Simulation summary

[r2SCAN+rVV10] single Mo adatom on Pt-substituted W(110) (Pt in 1/4 of the top layer) (remark: the added element's arrangement is assumed): distance to the nearest W atom (at its lowest site) = 2.43 Å, height above the clean surface's outermost atom (at its lowest site) = 1.66 Å, Bader charge (at its lowest site) = 0.12 e, magnitude of its Hirshfeld spin moment (at its lowest site) = 0.00 μB